- Cl-for-Ir substitution at the Σ5 (310)[001] symmetric tilt grain boundary in IrAl of CsCl type, solute swapped for an Ir atom 1.2 Å from the plane of the boundary, one per 0.85 nm² of boundary area: r2SCAN (remark: not checked against measurements; the solute relaxes over 1 Å off that site) segregation energy E$_{seg}$ (zero: solute substituting in bulk IrAl, negative: bound) -1.98 eV